[PBEsol+DMFT] Zr3VTe8 in R-3m, Sb substituting for Te (next to 1 V and 2 Zr), 1 in 16: max. long-lived d moment (PM state) = 2.118 μ_B, max. d-shell μ_inst = 2.593 μ_B
[r2SCAN+rVV10] Mg4Rh3Ni in R-3m, neutral Rh-on-Ni antisite, 32-atom cell: DOS near E_F (about ±0.4 eV) = 0.537 states/eV per atom
[DFT-HSE06] KCO2H in Cmcm, (100) surface, 11.7 Å film: CBM depth below vacuum = 1.65 eV
[MGGAC] AgAl3As2Te2 in No. 115: calculated band gap = 1.55 eV
[DFT-HSE06] Pb2SnS2Te in No. 156: calculated largest gap near E_F = 0.612 eV, calculated gap between the highest occupied and lowest unoccupied levels = 0.612 eV
[DFT-r2SCAN] BaMgAg in No. 129, neutral Ag vacancy (VAg), supercell size: 24 atoms, reference: pure elements: defect formation energy = 0.94 eV
[DFT-PBEsol] FeNi5 in No. 47: isotropic aggregate V_P = 6.291 km/s, v_t (polycrystal) = 3.392 km/s, Debye temperature (elastic) = 514.6 K
[B1WC] Ba3CaTa2O9 in P-3m1: calculated largest gap near E_F = 4.706 eV, calculated gap between the highest occupied and lowest unoccupied levels = 4.706 eV